{"compound": "NF3 adsorbed on a free monolayer of WSe2", "system": "coverage 0.66 per nm², intact", "method": "r2SCAN+rVV10", "shortest nonbonded distance from adsorbate N to surface Se [Å]": 3.39, "largest change in F-N bond length on adsorption [Å]": 0.001}